Calculations on a Ga atom (bonded to 5 O; 2.46 Å from the defect) at interstitial H (charge -1; as a hydroxyl; nearest metals Zn at 2.4 Å, Ga at 2.5 Å, Ga at 2.7 Å, Zn at 2.9 Å and Zn at 2.9 Å) in a-InGaZnO4 with HSE06 on r²SCAN geometries (remark: such values missed their lab check; a learned potential made the glass; it may ionize in a larger cell; metals trap two of the electrons, and in HSE06 such forms are almost never as stable as charge +1) yield a gallium-71 quadrupolar coupling C_Q of -16.0 MHz.